With PBE0-D3(BJ), we obtain for the gas-phase reaction ZnBr2 → ZnBr + Br a reactant Zn-Br distance to the leaving group of 2.203 Å, a total Mayer-Wiberg bond order to the leaving ligand of 0.55, a compliance-based force constant of the bond that breaks of 229 N/m, an atoms-in-molecules (AIM) charge on the leaving ligand in the reactant of -0.49 e and a vertical electronic dissociation energy (unrelaxed fragments) of 386 kJ mol⁻¹. Calculations on the gas-phase reaction ZnHBr → ZnH + Br with PBE0-D3(BJ) yield a reactant Zn-Br distance to the leaving group of 2.218 Å, a total Mayer-Wiberg bond order to the leaving ligand of 0.44, a compliance-based force constant of the bond that breaks of 216 N/m, an atoms-in-molecules (AIM) charge on the leaving ligand in the reactant of -0.54 e and a vertical electronic dissociation energy (unrelaxed fragments) of 417 kJ mol⁻¹. With PBE0-D3(BJ), we obtain for the gas-phase reaction ZnBr → Zn + Br a reactant Zn-Br distance to the leaving group of 2.284 Å, a total Mayer-Wiberg bond order to the leaving ligand of 0.55, a compliance-based force constant of the bond that breaks of 157 N/m, an atoms-in-molecules (AIM) charge on the leaving ligand in the reactant of -0.52 e and a vertical electronic dissociation energy (unrelaxed fragments) of 186 kJ mol⁻¹.